{"compound": "amorphous SiO2 of low density", "system": "reaction Si-O + NH3 → Si-NH2 + H-O of one molecule with one Si-O bond, at one 1.61 Å bond picked as typical, with the attacked Si bonded to 4 O, and the leaving O to 2 Si at an angle of 146° to the bond", "method": "rev-vdW-DF2 on r2SCAN+rVV10 geometries", "remark": "barely checked against measurements; the glass is a bond-switching model; probably about 0.2 eV too low, to judge by coupled cluster on molecules; the starting state may be no true minimum", "activation barrier (from the molecule's lowest state beside the bond) [eV]": 1.97}